When a Si atom (in Cl5Si2; bonded to 3 Cl and Si) of reacted Si2Cl6 (split into Cl5Si2 (on Cu) and Cl (on Cu)) on pristine copper (111) substrate (at a coverage of 1.14/nm²) is calculated with r²SCAN ΔSCF on r²SCAN+rVV10 geometries (remark: its lab check passed, but had no case like this; other products may be lower), the core-level Si 2p3/2 binding energy (from the Fermi level, calibrated to one measured line) is 102.11 eV.
We ran r2SCAN meta-GGA on (Mg, Ta)-codoped w-GaN with Mg on 33.3% and Ta on 16.7% of cation sites (zero stress, one Ga24Mg16Ta8N48 SQS supercell, best unconstrained minimum-energy path found for switching 48 f.u.) (remark: not checked against measurements) and found that its switching barrier is 46.7 meV per formula unit.
We ran HSE06 hybrid DFT on Ni2LiSi (space group Fm-3m, cubic) (remark: not checked against measurements; this method has a lower state, which isn't used) and found that its ballistic conductance per area (across the (001) plane) is 1.13 ×10¹⁵ S/m², its ballistic conductance per area (across the (110) plane) is 1.18 ×10¹⁵ S/m², its ballistic conductance per area (across the (111) plane) is 1.23 ×10¹⁵ S/m² and its ballistic conductance per area (mean over all planes) is 1.18 ×10¹⁵ S/m².
When the CH2C adsorbate on the Al/Sc-terminated Al3Sc(111) facet is calculated with optB88-vdW//rev-vdW-DF2 (remark: the same calculation in rev-vdW-DF2 missed its lab check), the formation energy (against CH4(g) and H2(g)) is 2.23 eV.
We ran DFT-LDA on the polar Pca2₁ phase of Hf0.5Zr0.5O2 with 6.25 cat.% Ti ((001) film biaxially strained by -2%, one Hf15Zr15Ti2O64 SQS, P reversal in 32 f.u., lowest path found, path unconstrained) (remark: not checked against measurements; the path passes a structure below both polar states) and found that its switching barrier is 30.5 meV per formula unit.
We ran HISS on a substitutional fluorine impurity (F_O) in an amorphous oxide of In and Ga in the atomic ratio 1:5 (site-averaged, EF at the CBM, relative to ½F2 and ½O2) (remark: a learned potential made the glass; not checked against measurements; some of its traps are shallow in r2SCAN, and may ionise in a larger cell) and found that its formation energy (charge -1) is 0.51 eV.
We ran rev-vdW-DF2//r²SCAN+rVV10 on NH3 adsorbed on a full inhibitor layer of (dimethylamino)trimethylsilane (bound by SiMe3(NMe2) + H* → SiC3H9* + C2H7N; 2.8 per nm²) on amorphous SiO2 with 4.1 OH per nm² (1.45 nm² cell) (remark: r2SCAN+rVV10 missed its lab check on layers' densities and losses; one patch of a glass that a learned potential made; the slab has a lower form) and found that its molecular adsorption energy (negative if bound) is -0.29 eV.
When the isolated neutral Li–Hg diatomic system (lowest potential curve found, separated-atom asymptote set to zero) is calculated with scalar-relativistic LDA (remark: not checked against measurements), the interaction energy (0.9 Å apart) is 57.49 eV, the interaction energy (1 Å apart) is 37.57 eV, the interaction energy (1.1 Å apart) is 24.97 eV, the interaction energy (1.2 Å apart) is 16.87 eV, the interaction energy (1.3 Å apart) is 11.55 eV and the interaction energy (1.4 Å apart) is 7.977 eV.
We ran r²SCAN-D4//PBE0-D3(BJ) on gaseous Bi(NMe2) (remark: a ground state's spin is unsure) and found that its energy of the broken-symmetry singlet relative to the triplet is 15.4 kJ/mol.
We ran HISS on O vacancy in the vicinity of the a-InGaZnO4/a-HfO2 interface (layer: amorphous InGaZnO4, distance from interface 2: 0.9 Å, bonded atoms: 2 Ga + 1 Hf, Fermi level: VBM of a-InGaZnO4, reference: O2 molecules) (remark: one site in one model; not checked against measurements) and found that its formation energy (charge 0) is 5.01 eV.
We ran rev-vdW-DF2 on Co(tmeda)(CH3)Cl adsorbed on Co(0001) (tmeda: tetramethylethylenediamine) (remark: some starts fell apart, so it may be short-lived) and found that its shortest bond from adsorbate Co to surface Co is 2.38 Å, its shortest bond from adsorbate Cl to surface Co is 2.35 Å, its Co-C bond length within the adsorbate is 1.96 Å, its longest C-N bond length within the adsorbate is 1.49 Å, its C-C bond length within the adsorbate is 1.51 Å and its Co-N bond length within the adsorbate is 2.11 Å.
We ran transition-state theory on r²SCAN+rVV10 on the reaction Mo(NMe2)4 → Mo(NMe2)3* + NMe2* (Mo(NMe2)4 = tetrakis(dimethylamido)molybdenum) at a full inhibitor layer of bis(dimethylamino)dimethylsilane (bound by SiMe2(NMe2)2 → SiC6H17N2* + ½ H2; 2.0 per nm²) on clean (110) surface of molybdenum (1.54 nm² supercell, gas pressure 10 Pa) (remark: not checked against measurements; a product has no bond to the surface, and might desorb; an unconfirmed saddle; its electronic state is in doubt; the inhibitors move aside, over an unknown barrier; the product can fall back, so it assumes a further step that takes 1 s; with estimated vibrations) and found that its log10 of the net rate per site in s⁻¹, ignoring competing reactions (150 °C) is -22.7, its log10 of the net rate per site in s⁻¹, ignoring competing reactions (250 °C) is -21.1 and its log10 of the net rate per site in s⁻¹, ignoring competing reactions (350 °C) is -20.5.
We ran r²SCAN+rVV10//rev-vdW-DF2 on the reaction SiCl2SiCl3* → SiCl3* + SiCl2* on Si-terminated tetragonal MoSi2(112) precovered with 7.3 N per nm² (A = 1.24 nm²) (remark: the same calculation in rev-vdW-DF2 missed its lab check on clean surfaces' barriers; the surface itself rearranges; the layer has a lower arrangement that the search missed; may include a further rebuilding of the surface; a lower path, on which other bonds change too, may exist) and found that its activation barrier from the adsorbed reactant is 1.41 eV.
We ran r²SCAN+rVV10 on a 5-layer stack of BN in Ab Ba Cb Bc Cb stacking (stacking order: bottom → top, anions: uppercase) and found that its lattice constant (fixed at the lone layer's) is 2.498 Å.
When the first transition state in the aqueous cleavage of the Si-H bond of Si(GeH3)2(SiH3)-H (a cluster model of SiGe) by HF (3 further explicit waters, etchant at 1 mol/L, associative path; at this point: Si-F forms and 2 H transfers) is calculated with B3LYP-D4/C-PCM, the Si-H distance (bond to the leaving group) is 1.488 Å, the magnitude of the imaginary frequency is 385 cm-1, the Si-F distance (forming bond) is 1.926 Å and the angle between the forming bond and the bond to the leaving group is 86 degrees.
When the dissociation of HfOI into HfI and O in the gas phase is calculated with ωB97M-V//ωB97X-D3(BJ) (remark: not checked against measurements), the bond dissociation energy at 0 K is 7.47 eV.
We ran r²SCAN with spin–orbit coupling on In3Ir (space group P4_2/mnm, tetragonal) (geometry optimized at the r²SCAN level) and found that its product ρλ of resistivity and mean free path (constant mean free path, along a) is 60.2 ×10⁻¹⁶ Ω m², its product ρλ of resistivity and mean free path (constant mean free path, along c) is 43.2 ×10⁻¹⁶ Ω m² and its product ρλ of resistivity and mean free path (constant mean free path, from the conductivity's mean over directions) is 53.2 ×10⁻¹⁶ Ω m².
When interstitial Si in HfZrO4 (space group P21) (an ordered alloy) is calculated with r2SCAN meta-GGA (remark: the guest may have taken a host atom's site), the Bader charge of the Si atom (defect charge -4) is -1.03 e.
We ran HSE06 on r²SCAN geometries on a Ga atom (neighbours O at 1.85, 1.86, 1.93, 2.01 and 2.18 Å; nearest metal Zn at 2.77 Å; 3.26 Å from the defect) at interstitial H (charge 0; as H on metal; nearest metals Zn at 1.8 Å, Zn at 1.8 Å, Zn at 2.8 Å, Ga at 3.1 Å and Ga at 3.1 Å) in reduced-density amorphous InGaZnO4 (ρ = 5.53 g cm⁻³) (remark: a learned potential made the glass; the structure isn't a minimum in HSE06; this form is never the stable one in HSE06) and found that its net s spin on the atom (in its PAW sphere) is -0.002 electrons, its net p spin on the atom (in its PAW sphere) is -0.002 electrons and its net d spin on the atom (in its PAW sphere) is 0.002 electrons.
When the gas-phase dissociative electron attachment e⁻ + ZrCp(NMe2)3 → ZrCp(NMe2)2⁻ + NMe2 is calculated with PBE0-D3(BJ)//ωB97X-D3(BJ) (remark: not checked against measurements; a ground state's spin is unsure), the thermochemical threshold energy at 0 K is 3.41 eV.
We ran r²SCAN on HSE06 geometries on the point defect Fe_Ti in rutile titanium dioxide (charge +2, spin 2, about Cs symmetry, nucleus: O with 3 Ti at 1.91 to 2.01 Å, 4.09 Å from the atom with the most spin, mean of 2 alike) (remark: the sign means little, as η is near 1) and found that its quadrupole coupling eQVzz/h of ¹⁷O is 1.24 MHz.
We ran scalar-relativistic r²SCAN on the isolated neutral Br–Ru diatomic system (b = 0 trajectory on the lowest electronic state found, as a function of relative translational energy) (remark: not checked against measurements) and found that its distance of closest approach (at 1 eV) is 1.798 Å, its distance of closest approach (at 3 eV) is 1.727 Å, its distance of closest approach (at 10 eV) is 1.580 Å, its distance of closest approach (at 30 eV) is 1.379 Å, its distance of closest approach (at 100 eV) is 1.124 Å and its distance of closest approach (at 300 eV) is 0.890 Å.
When S-doped stepped Rh(211) (one substitutional dopant in the top plane) is calculated with BEEF-vdW on rescaled rev-vdW-DF2 geometries (remark: the same calculation in rev-vdW-DF2 missed its lab check on pure metals), the substitution energy (S taken from gaseous H2S minus H2, Rh returned to solid Rh) is -1.58 eV.
We ran transition-state theory on rev-vdW-DF2//r²SCAN+rVV10 on the reaction N-H* + HfCp(NMe2)3 → N-Hf(NMe2)3* + CpH (first ligand exchange) on β-Si3N4(0001) with mixed NH2 (6.0 per nm²) and NH (6.0 per nm²) termination (surface supercell of 1.50 nm²) (remark: r2SCAN+rVV10 missed its lab check on barriers; a higher saddle may lie on the way) and found that its log10 of the rate constant of crossing the barrier in s⁻¹ (from the adsorbed state, 100 °C) is -12.4, its log10 of the rate constant of crossing the barrier in s⁻¹ (from the adsorbed state, 200 °C) is -7.0, its log10 of the rate constant of crossing the barrier in s⁻¹ (from the adsorbed state, 300 °C) is -3.5 and its log10 of the rate constant of crossing the barrier in s⁻¹ (from the adsorbed state, 400 °C) is -1.0.
When a Si atom (bonded to 1 H at 1.53 Å, 2 O at 1.67 to 1.68 Å and 2 Si at 2.37 to 2.58 Å; bonded to the added H; 0.4 Å into the Si0.75Ge0.25 from the interface) at interstitial H (charge -1; 0.7 Å into the amorphous SiO2 from the interface) in a stack of SiO2 on Si0.75Ge0.25(001) strained to Si is calculated with r²SCAN ΔSCF on HSE06 geometries (remark: atoms' shifts narrowly missed their lab check; one small model of the interface; the alloy is an ordered stand-in; the frozen core made Si's shifts 12% too large in test molecules), the core-level Si 2p binding-energy shift (relative to the mean line inside the Si0.75Ge0.25 without the defect) is 1.02 eV.
We ran HSE06 on r²SCAN geometries on a Ga atom (bonded to 5 O; 3.45 Å from the defect) at interstitial H (charge +1; as a hydroxyl; nearest metals In at 2.5 Å, Ga at 2.5 Å, In at 2.6 Å, Ga at 3.0 Å and Ga at 3.0 Å) in amorphous In-Ga-Zn oxide (In:Ga:Zn = 1:2:1) (remark: such values missed their lab check; a learned potential made the glass; includes a lasting rearrangement of the glass) and found that its quadrupole coupling C_Q of ⁷¹Ga is -17.5 MHz.
When Ti-doped monoclinic ZrO2 (P21/c) with 12.5% of cation sites substituted (epitaxially strained to the (001) plane of the polar phase at 0% biaxial strain, in its own lowest-energy orientation, single Zr28Ti4O64 SQS) is calculated with DFT-LDA (remark: not checked against measurements), the mean static permittivity (at fixed strain) is 21.8, the static permittivity normal to the film (at fixed strain, with its long axis along the film's normal and its twofold axis in the film's plane) is 17.2, the mean optical permittivity is 5.59, the lowest principal static permittivity (at fixed strain) is 16.8, the middle principal static permittivity (at fixed strain) is 23.7 and the highest principal static permittivity (at fixed strain) is 24.8.
When the gas-phase dissociative ionization e⁻ + ZnEt(SH) → ZnEt + SH⁺ + 2 e⁻ is calculated with PBE0-D3(BJ)//ωB97X-D3(BJ) (remark: not checked against measurements), the thermochemical threshold energy at 0 K is 13.95 eV.
We ran r²SCAN+rVV10 on the reaction Hf* + F* + SiBr4(g) → HfBr* + SiFBr3(g) at a top Hf atom (originally bonded to already come out onto the surface, 6.3 Å from its site, and has 6 F) on m-HfO2(-111) fluorinated to 18.3 F per nm² (for a reconstructed variant of the surface, lateral cell area 1.31 nm²) (remark: not checked against measurements; the surface has many rebuilt forms, and lower ones may exist; the surface is metastable, as it has a lower form) and found that its reaction energy of the ligand's uptake is -0.54 eV.
When the third transition state in the aqueous cleavage of the Ga-O bond of [Ga(OH)3-OSi(OH)3]⁻ (a cluster model of a silicate of Ga) by HF with H3O⁺ (3 further explicit waters, etchant at 1 mol/L, its parts already together, a path on which the metal first binds the new group; at this point: Ga-O breaks) is calculated with ωB97M-V/SMD//B3LYP-D4, the Ga-O Wiberg bond order (bond to the leaving group) is 0.13, the intrinsic atomic orbital charge on the central Ga is 1.40 e and the intrinsic atomic orbital charge on the leaving O is -0.89 e.
When the first intermediate in the aqueous cleavage of the Si-N bond of Si(NH2)3-NHSiH3 (a cluster model of silicon nitride) by water (helped by acetic acid) (3 further explicit waters, etchant at 1 mol/L, associative path; at this point: adduct) is calculated with ωB97M-V/SMD//B3LYP-D4, the Si-N Wiberg bond order (bond to the leaving group) is 0.72, the intrinsic atomic orbital charge on the central Si is 1.71 e, the intrinsic atomic orbital charge on the leaving N is -1.17 e and the Si-O Wiberg bond order (new bond) is 0.43.
We ran DD-PBE0 on interstitial H in non-crystalline In-Ga oxide of metal ratio In:Ga = 1:1 (remark: a learned potential made the glass; not checked against measurements) and found that its standard deviation over sites of the transition level (+1/-1, counting only the hydride at -1) is 0.16 eV.